With PBEsol on r2SCAN geometries, we obtain for a primary B recoil in BN (hexagonal BN structure, bonded to 3 N, 192-atom cell at 0 K, at r2SCAN+rVV10's lattice, kicked about 3° off [10-10], 59° from pointing at a bonded neighbour, on a line that passes 0.1 Å from the N atom 2.9 Å ahead, one trajectory after a recoil of 67.5 eV) (remark: not checked against measurements) an energy stored in the relaxed damage of 8.78 eV.
Calculations on a surface N atom (bonded to 3 Ga, and to Cl of the adsorbate; level with the adsorbate-free surface's top heavy atom) beside reacted Cl2 (split into Cl (on N) and Cl (on Ga)) on clean GaN(10-10) surface (surface concentration Γ = 1.01 nm⁻²) with r2SCAN on r2SCAN+rVV10 geometries (remark: other products may be lower; less sure, as electrons probably drifted into a level that the hole pulls down) yield a Bader charge of N (with the core hole, counting its charge) of -1.00 e.
With DD-PBE0 on HSE06 geometries, we obtain for Mg on Si's site next to Mg on Si's site in α-quartz SiO2 (space group P3221) (charge -1, spin 1/2, about C1 symmetry) a net spin on all the Mg atoms of 0.00 electrons, a net spin on all the O atoms of 1.00 electrons and a net spin on all the Si atoms of 0.00 electrons.
With PBEsol on HSE06 geometries, we obtain for F on O's site next to Hf on Y's site in cubic Y2O3 (space group Ia-3) (charge -2, spin 1, on the Y site with 6 O at a mean 2.28 Å, about C1 symmetry, nucleus: F with 4 Y at 2.28 to 2.43 Å and 3 O at 2.56 to 2.61 Å, part of the defect, 4.16 Å from the atom with the most spin) a net spin on the atom (in its Voronoi cell) of 0.022 electrons.
Calculations on the intermediate in the aqueous cleavage of the Si-H bond of SiH(SiH3)(OH)-H (a cluster model of silicon) by HF2⁻ (3 further explicit waters, etchant at 1 mol/L, associative path; at this point: adduct) with ωB97M-V/SMD//B3LYP-D4 yield a Si-H Wiberg bond order (bond to the leaving group) of 0.91, an intrinsic atomic orbital charge on the central Si of 0.90 e, an intrinsic atomic orbital charge on the leaving H of -0.19 e and a Si-F Wiberg bond order (new bond) of 0.35.
Calculations on the reaction N2O* → NO* + N* on Ru(0001) precovered with 1.9 chd per nm² (1.59 nm² cell, chd: 1,3-cyclohexadiene) with harmonic transition-state theory on rev-vdW-DF2 (remark: this method missed its lab check on clean surfaces' barriers) yield a log10 of the forward rate constant in s⁻¹ (200 °C) of 10.8, a log10 of the forward rate constant in s⁻¹ (300 °C) of 11.1, a log10 of the forward rate constant in s⁻¹ (400 °C) of 11.4, a log10 of the backward rate constant in s⁻¹ (300 °C, per site at unit coverages) of -5.5 and a log10 of the reaction probability per collision from the gas (300 °C, if the layer doesn't block it) of 0.0.
With r2SCAN on HSE06 geometries, we obtain for a Hf–N defect pair (Hf_{Al}–N_{O}) in theta-Al2O3 (charge -1, spin 1/2, on the Al site with 6 O at a mean 1.93 Å and the O site with 4 Al at a mean 1.93 Å, about Cs symmetry, nucleus: N with 3 Al at 1.80 to 1.95 Å and 1 Hf at 2.02 Å, part of the defect, 2.02 Å from the atom with the most spin) a quadrupole coupling eQVzz/h of ¹⁴N of -1.40 MHz and a net spin on the atom (in its Voronoi cell) of 0.000 electrons.
Calculations on a Pd dopant on a Co site (Pd_{Co}) in CoSi2 (space group Fm-3m, No. 225) with r2SCAN yield a Bader charge of Pd of -1.46 e, a magnetic moment of Pd of 0 μB and a shortest Pd-Si distance of 2.45 Å.
Calculations on a C atom (bonded to 2 H, C and Ga; one of 2 alike) of intact adsorbed GaEt3 on bare (0001)-oriented β-Si3N4 surface (surface concentration Γ = 0.67 nm⁻²) with PBEsol ΔSCF on r2SCAN+rVV10 geometries (remark: not checked against measurements; the surface is metastable, as it has a lower form; partly dissociated, with a bond stretched by over 18%; at best metastable, as a reacted form is lower) yield a core-level C 1s binding-energy shift (relative to C bonded to 2 H, C and Ga in gaseous GaEt3) of 0.33 eV.
Calculations on vacancy-assisted Pt migration in W2C (space group P-31m, No. 162) (substitutional on the W site, paired with V_W) with optB86b-vdW on r2SCAN geometries (remark: not checked against measurements) yield a solute-vacancy binding energy (positive if they attract) of 0.32 eV.
Calculations on monolayer AlInS3 in the α-In2Se3 structure with atomic sequence S–Al–S–In–S from bottom to top (polar AbBaC arrangement at its own equilibrium lattice, where the polar form has its tetrahedrally coordinated metal below) with PBEsol (remark: not checked against measurements) yield an energy relative to the polar form of -5.74 meV per 5-atom cell.
Calculations on NbBr5 on CH3-covered, Si-terminated NbSi2(10-12) (CH3 coverage 6.5 nm⁻²) (supercell area of 1.53 nm²) with r2SCAN+rVV10//rev-vdW-DF2 (remark: the same calculation in rev-vdW-DF2 missed its lab check on clean surfaces; the surface itself rearranges; includes a transfer of charge that depends on the cell, and is probably overstated; it may split as it lands; may include a further rebuilding of the surface) yield an adsorption energy (negative if bound) of -1.21 eV.
Calculations on a complex of a vanadium dopant on a Si site and interstitial C in 4H-SiC (space group P63mc, No. 186) (4H polytype, charge +2, Cs symmetry, local vibrational mode: the 2nd highest of 3 found about its light atoms, mostly of atoms other than the defect's C, in a phonon gap) with r2SCAN (remark: its lab check passed, but had no case like this; further local modes may be missing) yield a harmonic wavenumber of 719 cm-1 and a harmonic wavenumber (¹³C in place of ¹²C at a C 1.47 Å from the defect's C) of 702 cm-1.
With HISS, we obtain for Cl interstitial in amorphous In-Ga-O (In:Ga = 1:2) (where at net charge -1 it sits as a chloride ion forming a 2.62 Å Cl–Ga bond plus 2.81 Å and 2.83 Å Cl–In bonds, electron chemical potential at the CBM, referred to (1/2)Cl2) (remark: a learned potential made the glass; not checked against measurements; one site in one model) a formation energy (charge -1) of -1.11 eV.
With PBEsol on HSE06 geometries, we obtain for N on O's site with added H (charge +5; spin moment 1 μB; 3.7 Å into the amorphous InGaZnO4 from the interface; nearest its centre are O at 0.7 Å, H at 1.0 Å and N at 1.0 Å) in a stack of amorphous Al2O3 on an amorphous InGaZnO4 substrate (remark: atoms' shifts narrowly missed their lab check; one small model of the interface; includes a wider rearrangement of the stack; an unsure alignment; atoms move off their sites) an initial-state O 1s binding-energy shift caused by the defect (one atom 0.7 Å from the defect's centre) of 2.64 eV, an initial-state O 1s binding-energy shift caused by the defect (one atom 1.6 Å from the defect's centre) of 2.54 eV, an initial-state O 1s binding-energy shift caused by the defect (one atom 2.3 Å from the defect's centre) of 1.09 eV, an initial-state O 1s binding-energy shift caused by the defect (one atom 3.0 Å from the defect's centre) of 0.81 eV, an initial-state Zn 2p binding-energy shift caused by the defect (one atom 3.0 Å from the defect's centre) of 0.68 eV and an initial-state Ga 2p binding-energy shift caused by the defect (one atom 3.1 Å from the defect's centre) of 0.71 eV.
With r2SCAN+rVV10//rev-vdW-DF2, we obtain for MoCl5 on N(CH3)2-covered, Si-terminated Mo3Si(110) (N(CH3)2 coverage 3.0 nm⁻²) (supercell area of 1.35 nm²) (remark: the same calculation in rev-vdW-DF2 missed its lab check on clean surfaces; the layer rearranges into a higher form than its reference, and a lower one may exist) an adsorption energy (negative if bound) of -3.45 eV.
Calculations on perovskite SrZrO3:Zn (1 Zn_Sr per 8 f.u.) (at zero stress, Pm phase, pseudocubic a ≤ b ≤ c, monodomain, 0 K, strain held fixed) with PBEsol (remark: the same calculation in r2SCAN+rVV10 missed its lab check; the cell is polar, so this may be a frozen ferroelectric's response; its force constants are noisier than usual) yield a lowest principal static permittivity of 29.3, a middle principal static permittivity of 33.1 and a highest principal static permittivity of 35.0.
Calculations on an O atom (bonded to P) of gaseous phosphoryl chloride (POCl3) (free gas-phase molecule) with all-electron r2SCAN ΔSCF on r2SCAN+rVV10 geometries yield a core-level O 1s binding-energy shift (relative to O bonded to 2 H in gaseous H2O) of -1.99 eV.
Calculations on cleavage of Al(CH3)2ClI* into Al(CH3)2Cl* + I* on a D0₂₃ ZrAl3(110) slab terminated by Al with optB88-vdW//rev-vdW-DF2 (remark: the same calculation in rev-vdW-DF2 missed its lab check; the saddle is mainly another motion than the bond's breaking) yield an activation barrier from the adsorbed reactant of 0.41 eV.
Calculations on HF/H3O⁺ cleavage of the Si–H bond of the silicon model cluster Si(SiH3)F2–H in water (associative reaction path, 1 M etchant as a preformed complex, 3 added explicit waters) with r2SCAN-D4/SMD//B3LYP-D4 (remark: this method missed its lab check) yield a Gibbs energy of the reactant complex relative to the separated reactants (25 °C) of 32.0 kJ/mol, a Gibbs energy of the intermediate relative to the separated reactants (adduct, 25 °C) of 41.2 kJ/mol, a Gibbs energy of the second transition state relative to the separated reactants (Si-H breaks and H transfer, 25 °C) of 49.6 kJ/mol and a Gibbs energy of the product complex relative to the separated reactants (25 °C) of -78.0 kJ/mol.
Calculations on the surface step H2* + I* → HI* + H* over Si/Ti-terminated Ti5Si3(0001) with harmonic transition-state theory on optB88-vdW//rev-vdW-DF2 (remark: the same calculation in rev-vdW-DF2 missed its lab check on barriers; the program warned about an electronic state; the barrier may be too low, as DFT didn't follow the whole path) yield a log10 of the forward rate constant in s⁻¹ (200 °C, per site at unit coverages) of -15.7, a log10 of the forward rate constant in s⁻¹ (300 °C, per site at unit coverages) of -10.9, a log10 of the forward rate constant in s⁻¹ (400 °C, per site at unit coverages) of -7.5 and a log10 of the backward rate constant in s⁻¹ (300 °C, per site at unit coverages) of -0.8.
Calculations on the reaction H2Se(g) → SeH* + H* (dissociative adsorption) at facing atoms of two dimer rows (bare Si and bare Si) on clean Si(001)-2×1 (2.36 nm² cell) with RPBE//r2SCAN+rVV10 (remark: not checked against measurements; a state with two lone dangling bonds may have a lower, spin-polarized form) yield a reaction energy (from the separated reactants to the product) of -1.71 eV.
Calculations on a Zn atom (bonded to 4 O; 3.45 Å from the defect) at an O vacancy (charge 0; the missing O was bonded to 2 Ga and 1 Zn; nearest metals Ga at 1.6 Å, Ga at 1.7 Å, Zn at 2.7 Å, Ga at 3.4 Å and Zn at 3.5 Å) in amorphous In-Ga-Zn oxide (In:Ga:Zn = 2:3:1) with HSE06 on r2SCAN geometries (remark: such values missed their lab check; a learned potential made the glass; the sign means little, as η is near 1) yield a quadrupole coupling C_Q of ⁶⁷Zn of 13.0 MHz.
With r2SCAN, we obtain for a substitutional fluorine impurity (F_O) in amorphous In-Ga-Zn-O of composition In:Ga:Zn = 3:2:1 (original O-site coordination: 1 Ga + 3 In at 2.00, 2.15, 2.17 and 2.23 Å, respectively) (remark: a learned potential made the glass; not checked against measurements; one site in one model) a Fermi level, counted upwards from the conduction band minimum, at which the ion takes two electrons and parts into a neutral O vacancy and a distant ion (charge +1) of 1.05 eV.